Simulation summary

amorphous Be<sub>0.8</sub>Al<sub>0.2</sub>O<sub>1.1</sub> on top of InGaAs<sub>2</sub> was studied in r2SCAN with hybrid band edges (remark: a learned potential made the glass; this method failed its lab check), where its conduction-band offset ΔE<sub>c</sub> (insulator relative to the semiconductor) equals 3.796 eV and its valence-band offset ΔE<sub>v</sub> (barrier for holes) equals 3.685 eV.
a TiH<sub>2</sub>(101) contact to Si(100) was studied in r2SCAN+rVV10 with HSE06 band edges (remark: this method failed a lab check: a barrier's change between two metals on one substrate), where its φ<sub>Bn</sub> equals 0.55 eV and its φ<sub>Bp</sub> equals 0.57 eV.
Im-3m Ta(110) on P-4m2 Si3Ge(112) [diamond structure (110)] was studied in r2SCAN+rVV10 with HSE06 band edges (remark: this method failed a lab check: a barrier's change between two metals on one substrate), where its φ<sub>Bn</sub> equals 0.40 eV and its φ<sub>Bp</sub> equals 0.42 eV.
the Ta<sub>2</sub>Se/ML ZrSe<sub>3</sub> junction was studied in r2SCAN+rVV10 with HSE06 band edges (remark: this method failed a lab check: a barrier's change between two contacts, against spectra), where its φ<sub>Bn</sub> equals 0.602 eV and its φ<sub>Bp</sub> equals 0.621 eV.
a NiSi(111) contact to CsAuCl<sub>3</sub>(112) was studied in r2SCAN+rVV10 with HSE06 band edges (remark: this method failed a lab check: a barrier's change between two metals on one substrate), where its φ<sub>Bn</sub> equals 0.01 eV and its φ<sub>Bp</sub> equals 0.83 eV.
monolayer SnO on Ti2CCl2 was studied in r2SCAN+rVV10 with HSE06 band edges (remark: this method failed a lab check: a barrier's change between two contacts, against spectra), where its φ<sub>Bn</sub> equals 2.646 eV and its φ<sub>Bp</sub> equals 1.342 eV.
Within r2SCAN+rVV10 with HSE06 band edges, the PtTe<sub>2</sub>/ML PtS<sub>2</sub> junction (remark: this method failed a lab check: a barrier's change between two contacts, against spectra) is found to have a φ<sub>Bn</sub> of 0.516 eV and a φ<sub>Bp</sub> of 2.134 eV.
Within r2SCAN with HSE06 band edges, Pt<sub>2</sub>Si on top of SiGe(110) is found to have a φ<sub>Bn</sub> of 0.89 eV and a φ<sub>Bp</sub> of 0.14 eV.